According to ωB97M-V//ωB97X-D3(BJ), the gas-phase dissociative ionization e⁻ + Me2SO2 → CH3SO2CH2⁺ (rearranged) + H + 2 e⁻ (parent molecule: dimethyl sulfone) (remark: not checked against measurements) has a thermochemical threshold at 0 K of 11.92 eV.

At the B2GP-PLYP-D3(BJ)//ωB97X-D3(BJ) level, the electron-attachment-induced cleavage of vapor-phase BOI into neutral BI and the atomic oxygen anion (remark: not checked against measurements) shows a thermochemical threshold at 0 K of 7.21 eV.

At the r²SCAN-D4//ωB97X-D3(BJ) level, gas-phase dissociative attachment (e + Co(OAc)₂ → OAc⁻ + Co(OAc)) (remark: not checked against measurements) shows a thermochemical threshold at 0 K of 1.72 eV.

According to B2GP-PLYP-D3(BJ)//ωB97X-D3(BJ), the gas-phase dissociative electron attachment e⁻ + Si(OMe)3(OiPr) → Si(OMe)2(OiPr)⁻ + OCH3 (remark: not checked against measurements) has a thermochemical threshold at 0 K of 3.98 eV.

At the B2GP-PLYP-D3(BJ)//ωB97X-D3(BJ) level, the gas-phase dissociative electron attachment e⁻ + 2-C5F8 → CF3CF2CCCF2 + F⁻ (parent molecule: octafluoro-2-pentyne) (remark: not checked against measurements) shows a thermochemical threshold at 0 K of 1.50 eV.

According to ωB97M-V//ωB97X-D3(BJ), the gas-phase dissociative ionization e⁻ + Ga(NH2)2 → Ga(NH2)⁺ + NH2 + 2 e⁻ (remark: not checked against measurements) has a thermochemical threshold at 0 K of 10.06 eV.

At the r²SCAN-D4//ωB97X-D3(BJ) level, the reaction CFCl₂(g) + e⁻ → CFCl⁻(g) + Cl(g) (remark: not checked against measurements) shows a thermochemical threshold at 0 K of 1.57 eV.

According to r²SCAN-D4//ωB97X-D3(BJ), dissociative electron ionisation of an isolated YF molecule (products: Y, F⁺, 2 e⁻) (remark: not checked against measurements; an atom's spin-orbit lowering may be too small) has a thermochemical threshold at 0 K of 24.15 eV.

According to B2GP-PLYP-D3(BJ)//ωB97X-D3(BJ), the reaction MoF₂(NH₂)(g) + e⁻ → MoF(NH₂)⁻(g) + F(g) (remark: not checked against measurements; a ground state's spin is unsure; spin-contaminated) has a thermochemical threshold at 0 K of 4.79 eV.

At the ωB97M-V//ωB97X-D3(BJ) level, the gas-phase dissociative ionization e⁻ + W(OH)2 → W(OH) + OH⁺ + 2 e⁻ (remark: not checked against measurements; a ground state's spin is unsure) shows a thermochemical threshold at 0 K of 18.41 eV.

According to PBE0-D3(BJ)//ωB97X-D3(BJ), the gas-phase dissociative ionization e⁻ + Zn(SiCl3)Cl → Zn(SiCl3)⁺ + Cl + 2 e⁻ (remark: not checked against measurements) has a thermochemical threshold at 0 K of 11.68 eV.

At the B2GP-PLYP-D3(BJ)//ωB97X-D3(BJ) level, the reaction GeH₃Cl(g) + e⁻ → GeH₃⁻(g) + Cl(g) (remark: not checked against measurements) shows a thermochemical threshold at 0 K of 2.55 eV.